We ran r2SCAN with HSE06 band edges on a magnesium-on-thulium substitution (Mg$_\text{Tm}$) in TmMoO$_{4}$F in C2/m (remark: further charges may be stable) and found that its zero-phonon line for electron capture in charge state 0 is 3.36 eV, its d$_{FC}$ (electron capture, initial charge state 0) is 2.24 eV, its mean phonon energy ħω for electron capture at q = 0 is 56 meV, its S (Huang–Rhys, lower bound) for e⁻ capture at q = 0 is 40.0, its classical NMP barrier (e⁻ capture, initial charge state 0) is 0.14 eV and its luminescence peak if a centre of charge 0 captures an electron radiatively is 1.13 eV.
We ran r2SCAN+rVV10 with HSE06 band edges on a rhenium-on-germanium substitution (Re$_\text{Ge}$) in rhombohedral germanium(II) telluride (in the growth environment that most promotes this defect) and found that its formation energy (E$_{F}$ = E$_{g}$/2) is 2.98 eV.
When NaYbP$_{2}$S$_{6}$(100) in P$\bar{1}$ (outermost layer Na, subsurface S) is calculated with r2SCAN+rVV10, the work function is 3.38 eV.
We ran r²SCAN on the (11-1) surface of LuBiO3 in C2/c (ending in O over BiO2, from the bulk band edges) and found that its electron affinity is 3.33 eV.
We ran r²SCAN on a neutral Ta vacancy in SrBi2Ta2O9 in Aea2 (Ta-rich) (remark: Another defect let the crystal relax to a form that is 5 meV per atom lower, so the crystal is unstable at 0 K) and found that its defect formation energy (no ionic relaxation) is 20.05 eV and its total moment difference (final − initial) is 1 μB.
When Mg$_{4}$CuGa(100) in I422 (outermost layer a half layer of CuGa, subsurface 2 Mg) is calculated with r²SCAN, the work function is 4.02 eV.
When the Sb–V exchange defect in VSbS$_{4}$ in C2/m (charge: 0) is calculated with r2SCAN+rVV10, the E$_{f}$ (close antisite pair) is 0.67 eV.
We ran r2SCAN with HSE06 band edges on interstitial Ge in Zr3GeO8 in I-42m (remark: further charges may be stable) and found that its (2−/4−) transition level above the valence band is 5.03 eV and its (2−/4−) transition level below the conduction band is 0.69 eV.